First-principles data

| crystal | symmetry | theory | result |
|---|---|---|---|
| Co₂MoNb₂Ta | Fmm2 | r²SCAN | magnetic moment 0.00 μB/atom |
| PtTi3N2 | P63/mmc | r²SCAN | volume 11.6 Å³/atom |